With PBEsol, we obtain for the band of the Hf-O stretch of O bonded to Hf and Mo (mixed with the skeletal bend at Mo bonded to four F and three O; symmetric Mo-F stretch of F bonded to Hf and Mo; one mode per cell) at the reacting site after the step O-MoF5* + H2O → O-MoF4(OH)* + HF (earlier: MoF6 binds at O-H and loses F as HF) on OH-covered monoclinic HfO2(-111) (2.3 terminal OH nm⁻², 2.3 bridging OH nm⁻²) (lateral cell size 1.3 nm²) (remark: other bonds also changed, which the equation doesn't show; the product may have lower forms) a mean bond length ⟨r⟩ of the stretching bonds of 2.275 angstrom.
Calculations on the gas-phase ion-pair formation e⁻ + BMe2(tBu) → BMe(tBu)⁺ + CH3⁻ + e⁻ with r2SCAN-D4//ωB97X-D3(BJ) (remark: not checked against measurements) yield a thermochemical onset at 0 K of 10.04 eV.
With CCSD(T)//ωB97X-D3(BJ), we obtain for the gas-phase dissociative electron attachment e⁻ + triaz → (CH3)2CHNNNC(CH3)2⁻ + H (parent molecule: the neutral radical of the 1,3-diisopropyltriazenido ligand) (remark: not checked against measurements) a thermochemical onset at 0 K of 1.40 eV.
Calculations on anatase-phase TiO2 with antimony substituting for 4 of the titanium atoms and 1 titanium vacancy in 12 formula units (most stable of the configurations tested, unstressed, P1 space group) with r2SCAN+rVV10 (remark: not checked against measurements) yield a mean Ti–X distance (X = bonded atom) of 1.937 angstrom, a minimum first-shell bond length R_min of Ti of 1.736 angstrom, an ECN of Ti of 5.5, a largest Ti displacement magnitude u_max from ideal positions of 0.21 angstrom, a mean Sb–X distance (X = bonded atom) of 1.975 angstrom and a minimum first-shell bond length R_min of Sb of 1.911 angstrom.
Calculations on a freestanding 1.12-nm-thick (101)-oriented thin film of tetragonal Mo2N [I41/amd, tetragonal] (atomic layers: 18, termination: Mo on Mo/N (both surfaces), as-cut outer layer spacing: 0.94 Å, temperature: 300 K, current direction: [1-1-1]) with PBEsol on rescaled r2SCAN geometries (remark: not checked against measurements) yield a G_ball/W (ΔEF = -0.2 eV) of 5.32 G₀/nm, a G_ball/W (ΔEF = -0.1 eV) of 5.00 G₀/nm, a G_ball/W (ΔEF = +0.1 eV) of 6.41 G₀/nm and a G_ball/W (ΔEF = +0.2 eV) of 7.56 G₀/nm.
Calculations on a Zn atom (neighbours O at 1.83, 1.89 and 1.94 Å; nearest metal Zn at 2.65 Å; 2.32 Å from the defect) at an O vacancy (charge +2; the missing O was bonded to 2 In and 2 Zn; nearest metals Zn at 2.3 Å, Zn at 2.4 Å, In at 2.4 Å, In at 2.7 Å and Zn at 2.9 Å) in non-crystalline In-Zn oxide of metal composition In:Zn = 1:5 with HSE06 ΔSCF on r2SCAN geometries (remark: not checked against measurements; a learned potential made the glass; without the cell's charged background, about 0.2 eV higher per unit of positive charge) yield an EB(Zn 2p) − ⟨EB(Zn 2p, defect-free film)⟩ of 0.56 eV.
Calculations on SiBrN(CH3)2 on the silicon-terminated (021) surface of C49-phase TiSi2 (lattice parameters a < c < b) with rev-vdW-DF2 yield a nearest surface Si distance from adsorbate N of 2.00 angstrom, a minimum Si(ads)-Si(surf) bond distance of 2.37 angstrom, a nearest surface Ti distance from adsorbate Si of 2.52 angstrom, a maximum C-N bond length within the adsorbate of 1.49 angstrom, an adsorbate N–Si bond length of 1.89 angstrom and an adsorbate Si–Br bond length of 2.28 angstrom.
With HISS, we obtain for a platinum–antimony defect pair (PtSi–SbSi) in Si (net magnetization 1 μB (q = 0), 0 μB (q = -1)) (remark: the spin is unsure; such values missed their lab check) a FWHM at 0 K of the luminescence from hole capture by a centre of charge -1 of 0.12 eV.
Calculations on the gas-phase reaction Mo(MeCp)(CO)2(NO) + Si(NH2)4 → Mo(NHSi(NH2)3)(CO)2(NO) + MeCpH (second reactant: a molecular model of an amino group; surface modeled: silicon nitride; MeCpH: 1-methylcyclopentadiene) with transition-state theory with Eckart tunneling on PBE0-D3(BJ)//ωB97X-D3(BJ) (ωB97X-V for some structures) (remark: not checked against measurements; another of the model's groups binds in the highest saddle, which may lie too low) yield a log10 of the high-pressure-limit rate constant (cm³ molecule⁻¹ s⁻¹) at 100 °C of -28.1, a log10 of the high-pressure-limit rate constant (cm³ molecule⁻¹ s⁻¹) at 200 °C of -25.5, a log10 of the high-pressure-limit rate constant (cm³ molecule⁻¹ s⁻¹) at 300 °C of -23.9 and a log10 of the high-pressure-limit rate constant (cm³ molecule⁻¹ s⁻¹) at 400 °C of -22.7.
With LAK on r2SCAN geometries, we obtain for α-Ga2O3 (R-3c) with F on 4.17% of the O sites (2.6×10²¹ cm⁻³) (periodic array of neutral dopants, at the undoped r2SCAN lattice, no spin-orbit coupling) (remark: not checked against measurements) an rms electron–impurity matrix element times supercell volume at momentum transfer 0.86 Å⁻¹, 1.91 eV from the band edge of 18 eV Å³.
With r2SCAN with semicore states, we obtain for a Ga atom (bonded to 4 O at 1.85 to 1.87 Å) in amorphous In-Ga oxide (In:Ga = 1:5) (defect-free, quenched sample 3) (remark: such values missed their lab check; a learned potential made the glass) a ⁷¹Ga NMR quadrupolar coupling parameter C_Q of 27.5 MHz.
Calculations on Cd on Si's site in alpha-quartz SiO2 [P3221] (charge +2, spin 2, about C2 symmetry, nucleus: O with 2 Si at 1.59 to 1.63 Å, 2.47 Å from the atom with the most spin, mean of 2 alike) with DD-PBE0 on HSE06 geometries (remark: a lower, rearranged state exists; the ground state is unsure) yield a Fermi contact hyperfine coupling a_iso of ¹⁷O of -1.94 MHz, an electron–nuclear dipolar coupling constant T for ¹⁷O (A∥ = A_iso + 2T) of -3.42 MHz, a quadrupolar coupling constant χ of oxygen-17 of -5.33 MHz and a spin-up minus spin-down electron count in the atom's Voronoi cell of 0.069 electrons.
Calculations on the etch step *Ga + *OH + HF(g) + NH3(g) → *Ga-F + H2O(g) + NH3(g) (HF turning OH into H2O, with NH3 as the proton's relay) on hydroxylated β-Ga2O3(010) (5.8 nm⁻² terminal OH, 5.8 nm⁻² bridging OH) (periodic slab with a lateral area of 1.37 nm²) with rev-vdW-DF2//r2SCAN+rVV10 (remark: not checked against measurements) yield a reaction energy from separated reactants to separated products of 0.13 eV, a reaction energy ΔE at the most favourable site found (isolated reactants to isolated products) of -0.38 eV and an energy of the adsorbed products relative to the separated reactants of -1.92 eV.
Calculations on the gas-phase ligand exchange Rh(Me-amd)(CO)2 + Al(CH3)3 → Rh(CH3)(CO)2 + Al(Me-amd)(CH3)2 (Me-amd: N,N'-dimethylacetamidinate) with PBE0-D3(BJ)//ωB97X-D3(BJ) (remark: not checked against measurements) yield a H(products) − H(reactants) at 298 K of -7.6 kJ/mol.
With PBEsol ΔSCF on r2SCAN+rVV10 geometries, we obtain for a surface Ru atom (bonded to H, 6 Al and 4 Ru, and to C of the adsorbate; 0.1 Å above the adsorbate-free surface's top heavy atom) beside intact adsorbed CoCp2 on pristine RuAl(110) (coverage = 1.00/nm2) (remark: its lab check passed, but had no case like this; partly dissociated, with a bond stretched by over 18%; may be in another magnetic state; at best metastable, as a reacted form is lower) a Ru 3d5/2 BE shift from the substrate signal of 0.20 eV.
With r2SCAN, we obtain for a native phosphorus interstitial (P_i) in InP (charge +1, Cs symmetry, further mode above the host's phonon bands: the highest of 3, largest on a P with 4 In as neighbours) a vibrational frequency in the harmonic approximation of 351 cm^-1.